First-principles data

wz-AlN:Mg,Zr with 25% Mg and 25% Zr as percentages of all cation sites, stress-free, single Al24Mg12Zr12N48 special quasirandom structure, lowest-barrier path found without constraints for polarization reversal in 48 formula units | HSE06 on r2SCAN+rVV10 geometries (remark: not checked against measurements) | switching barrier: 35.4 meV per formula unit
Sb5/Ru(0001), before reaction with the surface | RPBE (remark: the same calculation in r2SCAN+rVV10 missed its lab check) | energy of the heaped or upright form less the flat-lying form: 2.75 eV
clean GaN(10-10), reaction SiMe3(NMe2) → SiMe3* + NMe2* (dissociative adsorption), lateral cell area of 0.99 nm² | r2SCAN+rVV10 (remark: this method missed its lab check on barriers) | activation barrier (from the adsorbed state): 0.44 eV | transition-state energy (relative to the separated reactants): -1.30 eV | reverse barrier: 0.92 eV
SrF2(111), reaction Sr(CH3)* + F* → Sr vacancy + SrF(CH3)(g) at a top Sr atom (originally bonded to 7 F), 1.29 nm² cell | HSE06-D3(BJ)//r2SCAN+rVV10 (remark: not checked against measurements) | desorption energy of the etch product: 6.27 eV
ordered Hf0.5Zr0.5O2 (space group Pc, monoclinic), tungsten substitutional on hafnium (W_Hf), total spin moment of 1 μB in the +1 charge state and 2 μB in the 0 charge state | r2SCAN (remark: such energies were too low in their lab check) | vertical emission energy if radiative (electron capture at charge +1): 0.86 eV | vertical photoionization energy (electron release from charge 0): 2.56 eV
gas-phase reaction Zr(NEtMe)4 + HF → ZrF(NEtMe)3 + HNEtMe | ωB97M(2)//PBE0-D3(BJ) (remark: not checked against measurements; the reactants first form a complex; the barrier from the reactants' complex may be much higher) | activation enthalpy at 298 K (one step, from separated reactants): -46.4 kJ/mol
otherwise clean Si(001)-(2×1) surface, reaction SiH3* → SiH2* + H* (decomposition of an adsorbed fragment; the group's H moves to a surface Si atom that is three or more bonds from its site, and its Si atom bonds to a surface Si atom that is two bonds from its site) at the two atoms of one dimer (Si-SiH3 and Si-H), lateral cell area of 2.36 nm² | transition-state theory on rev-vdW-DF2//r2SCAN+rVV10 (remark: r2SCAN+rVV10 missed its lab check on barriers; a bare dimer is flat rather than buckled in some state; a spin crossing wasn't calculated) | log10 of the rate constant of crossing the barrier in s⁻¹ (400 °C): 5.0 | log10 of the rate constant of crossing the barrier in s⁻¹ (600 °C): 6.7 | log10 of the rate constant of crossing the barrier in s⁻¹ (800 °C): 7.8 | log10 of the rate constant of crossing the barrier in s⁻¹ (1000 °C): 8.6
bare Cu(111), reaction HfCl4 → HfCl3* + Cl* at a full inhibitor layer of hexanethiol (bound by HexSH → C6H13S* + ½ H2; 6.1 per nm²), 1.48 nm² cell | rev-vdW-DF2//r2SCAN+rVV10 (remark: not checked against measurements; a product has no bond to the surface, and might desorb; includes a rearrangement of the surface; the inhibitors move aside, over an unknown barrier) | reaction energy (from the separated reactants to the adsorbed products): 0.56 eV